{"compound": "CoCl* → Co* + Cl* on the Al,Co-terminated (110) face of CoAl", "method": "r2SCAN+rVV10//rev-vdW-DF2", "remark": "the same calculation in rev-vdW-DF2 missed its lab check; the energy of spin polarization is rev-vdW-DF2's; the program warned about an electronic state; the slab's lower magnetic state isn't used", "activation barrier from the adsorbed reactant [eV]": 0.41}
{"compound": "the reaction cyclo[C(C(CH2)(CH3))CHCHC(CH3)CHCH]* → cyclo[C(C(CH)(CH3))CHCHC(CH3)CHCH]* + H* on Ru(10-11)", "method": "RPBE//rev-vdW-DF2", "activation barrier from the adsorbed reactant [eV]": 0.43, "energy of the transition state relative to the gas-phase reactant [eV]": -1.09}